First-principles data

compound; symmetry; system; functional; remark; result
monoclinic (P21/c) Hf0.5Zr0.5O2 with Al on 12.5% of the cation sites, Ce on 6.25% of the cation sites and compensating vacancies on 3.12% of the O sites; -; stress-free, one quasi-random Hf13Zr13Al4Ce2O62 cell; r²SCAN; not checked against measurements; relative energy (polar Pca2_1 phase = 0) -53.0 meV per formula unit
the gas-phase dissociative ionization e⁻ + NbH5 → NbH4⁺ (rearranged) + H + 2 e⁻; -; -; CCSD(T)//ωB97X-D3(BJ); not checked against measurements; thermochemical reaction threshold ΔE(0 K) 10.16 eV
adsorbate-free Si(001)-(2x1); -; band of the antisymmetric Si-H stretch of SiH3 bonded to Ge (2 modes per cell) at the reacting site after the step SiH4(g) → SiH3* + H* (at neighbouring atoms of two dimers in one row (bare Si and bare Ge)), 2.4 nm² supercell; GGA-PBEsol; the product may have lower forms; ⟨d⟩ of the stretching bonds 1.497 angstrom
the gas-phase ion-pair formation e⁻ + Nb(NtBu)Cl2 → Nb(NtBu)Cl⁺ + Cl⁻ + e⁻; -; -; B2GP-PLYP-D3(BJ)//ωB97X-D3(BJ); not checked against measurements; thermochemical reaction threshold ΔE(0 K) 8.21 eV
the gas-phase dissociative electron attachment e⁻ + MoFCl2 → MoFCl⁻ + Cl; -; -; B2GP-PLYP-D3(BJ)//ωB97X-D3(BJ); not checked against measurements; thermochemical reaction threshold ΔE(0 K) 2.19 eV
interstitial O at the asymmetric 64° grain boundary (8 -9 1 12)/(3 2 -5 -18) in hcp Ru; -; site ranked 82 of 159 from the most stable by a learned potential, 0.8 solute atoms per nm²; PBEsol + Landauer transport; the same calculation in r2SCAN missed its lab check on pure metals' clean boundaries; "solute-induced increase in specific grain boundary resistance 0.024 fΩ m²; specific resistance 0.716 fΩ m²; mean electron reflection probability for incidence from the (8 9̄ 1 12) grain 54.2 %; mean electron reflection probability for incidence from the (3 2 5̄ 1̄8) grain 56.0 %; ballistic Landauer conductance per unit area 0.7704 ×10¹⁵ S/m²"
monoclinic hafnium dioxide; No. 14; Sn–vacancy complex (SnHf–VO), 3-fold Hf-coordinated O site, mean distance 2.08 Å, total magnetic moment 1 μB for q = -1 and 0 μB for q = -2; HISS; "the host also self-traps holes; such values missed their lab check"; free-to-bound emission linewidth at 0 K (hole capture in charge state -2) 0.47 eV
the gas-phase dissociation AcOtBu → (CH3)3COC(O)CH2 + H; -; parent molecule: tert-butyl acetate; ωB97M-V//ωB97X-D3(BJ); not checked against measurements; bond dissociation energy D_0 4.19 eV
pristine copper (111) substrate; -; "surface Cu atom (bonded to 9 Cu, and to Cl of the adsorbate; level with the adsorbate-free surface's top heavy atom; one of 3 alike) beside reacted ClF (split into F (on Cu) and Cl (on Cu)), θ = 1.14 nm⁻²"; r2SCAN on r2SCAN+rVV10 geometries; other products may be lower; "ground-state partial charge on Cu from Bader analysis 0.13 e; final-state Bader charge of Cu, including the core-hole charge 0.63 e"
monoclinic zirconium oxide; -; As substitutional on O (AsO), Wyckoff position 4e, coordinated by 3 Zr and 1 O at an average distance of 2.21 Å; r²SCAN; -; "nearest-neighbor As-Zr distance (charge state -1) 2.46 angstrom; off-centre displacement of the As atom at charge -1 0.99 angstrom"
amorphous In-Ga mixed oxide with a molar In-to-Ga ratio of 3:1; -; "O atom (bonded to 2 In and 1 Ga; 2.15 Å from the defect) at an O vacancy holding two H (charge +2; as one H on metal and a hydroxyl; the missing O was bonded to 1 In and 2 Ga; nearest metals In at 1.8 Å, Ga at 1.8 Å, Ga at 2.7 Å, Ga at 2.9 Å and Ga at 3.5 Å)"; LAK on r2SCAN geometries; "such values missed their lab check; a learned potential made the glass"; C_Q (e²qQ/h) of ¹⁷O 4.21 MHz
elemental barium-I; -; r²SCAN geometry; r2SCAN + spin-orbit coupling + Boltzmann transport with a constant mean free path; "not checked against measurements; the structure isn't fully relaxed"; "transverse orbital magnetoresistance Δρ/ρ at Bλ = 100 T nm (averaged over three axes) 0.48 %; transverse orbital magnetoresistance Δρ/ρ at Bλ = 1000 T nm (averaged over three axes) 30 %; orbital Δρ/ρ (B ∥ I, three-axis average, Bℓ = 100 T nm) 0.34 %; orbital Δρ/ρ (B ∥ I, three-axis average, Bℓ = 1000 T nm) 17 %"
aqueous conversion of [Ca(HO2)(OH)(H2O)5] (capped octahedral, singlet, ligand bound by 1 OH, protonated at coordinated O) to [Ca(HO2)(OH)(H2O)5] (capped octahedral, singlet, ligand bound by 1 O, protonated at O); -; ligand, in any protonation state: peroxide; ωB97M-V/SMD//B3LYP-D4 with 12 explicit outer waters and a learned potential's vibrations; "not checked against measurements; unsure by about 10 kJ/mol"; standard ΔG at 25 °C 19.0 kJ/mol
C11b MoSi₂ (112)[11̄0] symmetric tilt GB with Ni on Si sites; -; GB solute coverage = 1.22 atoms nm⁻²; RPBE; not checked against measurements; ΔE_seg, most stable site, referenced to the like site in bulk MoSi₂ (negative for binding) -1.06 eV
SiI₂ adsorbed on (100)-oriented, Co/Si-terminated CoSi after prior adsorption of 7.7 O atoms per nm²; -; 1.17 nm² surface supercell; rev-vdW-DF2; "the surface itself rearranges; the layer rearranges into a higher form than its reference, and a lower one may exist; the layer has a lower arrangement that the search missed"; "shortest I–Co bond length between adsorbate and surface 2.58 angstrom; shortest Si–Co bond length between adsorbate and surface 2.20 angstrom; d_min(Si_ads-Si_surf) 2.66 angstrom; shortest I–Si bond length between adsorbate and surface 2.94 angstrom; d_max(I-Si) within the adsorbate 2.94 angstrom"
fluorinated anatase TiO₂(101) at an F density of 10.3 per nm²; -; reaction Ti(acac)* + 3 F* → Ti vacancy + TiF3(acac)(g) at a top Ti atom (originally bonded to 4 O and 2 F), surface unit cell of 1.16 nm²; r2SCAN+rVV10; not checked against measurements; energy required for desorption of the etch product 3.78 eV
Al3Nb; I4/mmm; off-center F on Al's site, the 4d Al site, D022 structure; LAK + defect scattering theory; "not checked against measurements; only the initial slope, as a whole at.% may add far less"; Δρ_0,avg/c in the dilute limit 289 μΩ cm per at.%
bare Mo(110); -; "reaction MoO2Cl2 → MoO2Cl* + Cl* at a full inhibitor layer of acetylacetone (enol) (bound by Hacac → C5H7O2* + ½ H2; 3.3 per nm²), 1.54 nm² cell"; r2SCAN+rVV10; "not checked against measurements; an unconfirmed saddle"; apparent barrier (transition state vs. separated reactants) 0.43 eV
trimolybdenum silicide (Mo₃Si); No. 223; F trapped at a vacancy of Si; r2SCAN+rVV10 on rescaled r2SCAN geometries; not checked against measurements; "log₁₀(N_vac/N_host) for a trapped F fraction of 0.5 at T = 100 °C -44.8; log₁₀(N_vac/N_host) for a trapped F fraction of 0.5 at T = 400 °C -25.2; log₁₀(N_vac/N_host) for a trapped F fraction of 0.5 at T = 800 °C -16.1"
ligand redistribution VOCl₃(g) + BH₃(g) → VH(O)Cl₂(g) + BH₂Cl(g); -; -; ωB97M-V//ωB97X-D3(BJ); not checked against measurements; enthalpy change at 298 K from the separated reactants to the singlet activated complex of step 2 of 2 -16.3 kJ/mol
germanium (Ge); -; N–O complex (N(Ge)–Oᵢ), at the measured lattice, charge +1, atom: N with 4 Ge at 2.04 to 2.16 Å, part of the defect; r²SCAN; -; ground-state q_Bader(N) -1.31 e
amorphous In-Ga-Zn oxide (In:Ga:Zn = 2:1:2); -; Zn atom (bonded to 4 O at 1.92 to 2.06 Å), defect-free, quenched sample 3; HSE06 on r2SCAN geometries; "such values missed their lab check; a learned potential made the glass"; C_Q(⁶⁷Zn) 20.1 MHz
alpha-germanium(II) telluride; -; Sr substitutional on Ge (SrGe); HSE; this method missed its lab check; only stable charge state q 0.00 e
Cl_O in the TaN(001)/m-HfO₂(001)/TaN(001) stack; -; d = 2.2 Å from the electrode's outermost plane, interface 1, 2 Hf + 1 Ta coordination, 7.5×10¹³ cm^-2; LAK; "one site in one model; not checked against measurements"; defect formation energy at the electrode Fermi level, referenced to Cl₂ and O₂ molecules 5.09 eV
clean C54-TiSi₂(001) slab; -; "N atom (in C2H6NSn; bonded to 2 C and Sn) of reacted Sn(NMe2)4 (split into C2H6NSn (on Si and Ti), 2 × C2H6N (on Ti) and C2H6N (on Si)), θ = 0.64 nm⁻²"; PBEsol ΔSCF on r2SCAN+rVV10 geometries; "not checked against measurements; the thin slab distorts; the surface is metastable, as it has a lower form; other products may be lower"; ΔBE(N 1s) relative to N bound to 2 C and Sn in TDMASn vapor after adding the pre-adsorption work function φ -1.75 eV
molybdenum in place of an zirconium atom in amorphous Ni₅₀Zr₅₀; -; averaged over the different sites; r²SCAN; "not checked against measurements; a learned potential made the glass; only 1 site gave a value; sites were chosen for an easy hop of the host's atom"; "impurity–vacancy binding energy with a neighboring V_Zr (positive values mean attraction) -0.12 eV; vacancy exchange barrier with a neighboring Zr vacancy 0.94 eV"
C₂H₂* + O* → CHC* + OH* step on the (211) surface of Rh; -; -; optB88-vdW//rev-vdW-DF2; not checked against measurements; Δ_rE for separately adsorbed species -0.50 eV
HCl adsorbed on Si-terminated ZrSi2(021) (axes c < a < b); -; -; detailed balance with unit sticking on rev-vdW-DF2; "this method missed its lab check on binding energies; some starts fell apart, so it may be short-lived"; "log10 of the desorption rate constant in s⁻¹ at 200 °C 12.6; log10 of the desorption rate constant in s⁻¹ at 300 °C 12.9; log10 of the desorption rate constant in s⁻¹ at 400 °C 13.1"
a-In–Ga–Zn–O with cation ratio In:Ga:Zn = 2:2:1; -; O atom (neighbours Zn at 1.89 Å (which has 4 O), In at 2.05 Å (5 O), In at 2.07 Å (6 O)), defect-free, melt-quenched sample 2, broadened by 1 eV, energy scale aligned to the experimental peak of ZnO; LAK with a full core hole on r2SCAN geometries; "such values missed their lab check; a learned potential made the glass"; "X-ray absorption onset E_onset at the O K edge (0.25 Mb criterion) 531.04 eV; O K-edge XAS centroid (528–548 eV) 538.52 eV; O K-edge XANES peak energy (peak 1 of 5) 532.2 eV; position of the 2nd of 5 oxygen K-edge absorption peaks 534.7 eV; O K-edge absorption peak energy (3rd of 5 peaks) 536.8 eV; photon energy of the 4th of 5 absorption maxima at the oxygen K edge 538.3 eV"
polar Pca2₁ phase of Hf₀.₅Zr₀.₅O₂ with 6.25 cat.% Ce; -; 0% biaxial strain relative to the polar phase's (001) plane, lowest-energy orientation for this phase, one Hf₁₅Zr₁₅Ce₂O₆₄ SQS cell; r2SCAN+rVV10; not checked against measurements; "shortest lattice parameter of the pseudocubic cell 5.067 angstrom; intermediate pseudocubic lattice parameter 5.092 angstrom; longest pseudocubic lattice parameter 5.270 angstrom"
wolfram (W); No. 229; stretched equally in all directions within (110), thickness unconstrained; GGA-PBEsol; -; "mean in-plane Cauchy stress at a biaxial strain of 0.8% 4.32 GPa; mean in-plane Cauchy stress at a biaxial strain of 2% 10.2 GPa; mean in-plane Cauchy stress at a biaxial strain of 4% 18.1 GPa; mean in-plane Cauchy stress at a biaxial strain of 6% 24.2 GPa; mean in-plane Cauchy stress at a biaxial strain of 8% 28.3 GPa"
gas-phase dissociative electron attachment e⁻ + InMe3(OH2) → InMe3⁻ + H2O; -; -; r2SCAN-D4//ωB97X-D3(BJ); not checked against measurements; thermochemical reaction threshold ΔE(0 K) 0.08 eV